Computed values

A Ga atom (bonded to 5 O; to 4 O without the defect; 2.47 Å from the defect) at interstitial H (charge +1; as a hydroxyl; nearest metals Ga at 2.5 Å, Ga at 2.6 Å, In at 2.8 Å, Ga at 2.8 Å and In at 2.9 Å) in amorphous In-Ga oxide (In:Ga = 1:5) was studied in r²SCAN (remark: such values missed their lab check; a learned potential made the glass), where its NQCC C_Q for Ga-71 equals -24.1 MHz and its quadrupolar asymmetry parameter ηQ equals 0.19.